- ordered Sn0.5Ge0.5Te [Pnma, #62]: r2SCAN+rVV10 vacuum level shift ΔE_vac across the layer 0.17 eV, monolayer thickness excluding van der Waals radii 2.05 angstrom, basal spacing of the crystal 5.00 angstrom, shortest interlayer contact 3.57 angstrom
- Sb3O4F [Cc, #9]: r2SCAN+rVV10 vacuum level shift ΔE_vac across the layer 2.59 eV, monolayer thickness excluding van der Waals radii 7.31 angstrom, basal spacing of the crystal 9.99 angstrom, shortest interlayer contact 3.23 angstrom